SrY2IrO6 (space group P21/c) by r2SCAN meta-GGA -> principal EFG component V_zz at the Y site -10.7 ×10²¹ V/m², EFG asymmetry parameter η at the Y site 0.69, principal EFG component V_zz at the Sr site -13.8 ×10²¹ V/m², EFG asymmetry parameter η at the Sr site 0.55, Sr quadrupolar coupling constant C_Q (absolute value) 102 MHz, position of the highest-frequency peak in the strontium NQR spectrum 16.5 MHz
MgPt3O8 (space group R-3m) by r2SCAN+rVV10 -> calculated band gap including spin-orbit coupling 0.00 eV
orthorhombic BaCuScTe3 (space group Cmcm) by r2SCAN+rVV10 -> formation energy -1.37 eV atom⁻¹
rhombohedral Co2La3 (space group R-3c) by r2SCAN meta-GGA -> ρλ along the worst axis 30.2 ×10⁻¹⁶ Ω m²
orthorhombic Ca2HfS4 (space group Cmmm) by HSE06 hybrid DFT -> calculated minimum vertical gap between the valence and conduction bands 2.65 eV, calculated band gap including spin-orbit coupling 2.62 eV, calculated SOC-corrected minimum direct gap 2.62 eV
potarite (HgPd) (space group P4/mmm) by r2SCAN meta-GGA -> DOS(E_F) (with SOC) 0.25 per eV per atom
orthorhombic La2SnZn5 (space group Cmcm) by r2SCAN meta-GGA (remark: metallic, and in good metals electrons carry most of the heat) -> K/G 1.64, longitudinal wave velocity 4.30 km s⁻¹, transverse speed of sound 2.49 km s⁻¹, v_m 2.77 km s⁻¹, Debye temperature 296 K, minimum lattice thermal conductivity κ_min 0.67 W m⁻¹ K⁻¹
orthorhombic OPbZr3 (space group Cmcm) by r2SCAN meta-GGA -> per-atom electron population of the occupied O(2p) states 4.8, barycentre of the filled part of the O 2p band referenced to the Fermi energy -7.18 eV